DFT results

Within B2GP-PLYP-D3(BJ)//ωB97X-D3(BJ), the gas-phase dissociation AlEt2Cl → AlEtCl + C2H5 (remark: not checked against measurements) is found to have a 0 K bond dissociation energy of 3.19 eV.
the reaction CrO(OH)(g) → Cr(OH)(g) + O(g) was studied in ωB97M-V//ωB97X-D3(BJ) (remark: not checked against measurements; unsure, as CCSD(T) disagrees), where its 0 K bond dissociation energy equals 5.09 eV.
Within B2GP-PLYP-D3(BJ)//ωB97X-D3(BJ), the reaction SO2F(g) → SOF(g) + O(g) (remark: not checked against measurements) is found to have a 0 K bond dissociation energy of 3.56 eV.
Within ωB97M-V//ωB97X-D3(BJ), the gas-phase dissociation CH3CF=CH2 → CH3CCH2 + F (parent molecule: 2-fluoropropene) (remark: not checked against measurements) is found to have a 0 K bond dissociation energy of 5.38 eV.
Within CCSD(T)//ωB97X-D3(BJ), the reaction PH(OH)(g) → P(OH)(g) + H(g) (remark: not checked against measurements) is found to have a 0 K bond dissociation energy of 3.09 eV.
the gas-phase dissociation dmae → (CH3)2NCH2CHO + H (parent molecule: 2-dimethylaminoethoxyl radical) was studied in B2GP-PLYP-D3(BJ)//ωB97X-D3(BJ) (remark: not checked against measurements), where its 0 K bond dissociation energy equals 0.63 eV.
the reaction NbOF2(g) → NbOF(g) + F(g) was studied in B2GP-PLYP-D3(BJ)//ωB97X-D3(BJ) (remark: not checked against measurements), where its 0 K bond dissociation energy equals 6.39 eV.
Within ωB97M-V//ωB97X-D3(BJ), the dimer-to-monomer reaction (AlI3)2 → AlI3 + AlI3 in the vapor phase (remark: not checked against measurements) is found to have a 0 K bond dissociation energy of 1.12 eV.
Within B2GP-PLYP-D3(BJ)//ωB97X-D3(BJ), the gas-phase dissociation tmeda → (CH3)2NCH2CH2N(CH2)CH3 + H (parent molecule: tetramethylethylenediamine) (remark: not checked against measurements) is found to have a 0 K bond dissociation energy of 3.78 eV.
Within B2GP-PLYP-D3(BJ)//ωB97X-D3(BJ), the gas-phase dissociation MoO2Cl(OtBu) → MoO2Cl + OtBu (remark: not checked against measurements) is found to have a 0 K bond dissociation energy of 4.62 eV.
Within PBE0-D3(BJ)//ωB97X-D3(BJ), the unimolecular gas-phase decomposition of GaH3(AsH3) to GaH3 + AsH3 (remark: not checked against measurements) is found to have a 0 K bond dissociation energy of 0.43 eV.
the gas-phase dissociation Pt(CO)2(SMe2) → Pt(CO)2 + Me2S was studied in PBE0-D3(BJ)//ωB97X-D3(BJ) (remark: not checked against measurements), where its 0 K bond dissociation energy equals 0.84 eV.